Computed values

At the the RPA on formation and cohesion (on r2SCAN's orbitals) level, ZrNbCN (P63mc, #186) (remark: from hcp Zr) shows an E_f (RPA) of -1.25 eV per atom. At the the RPA on formation and cohesion (on r2SCAN's orbitals) level, LiCuSb (F-43m, #216) shows an E_f (RPA) of -0.33 eV per atom and a cohesive energy E_coh from ACFDT-RPA of 2.81 eV per atom.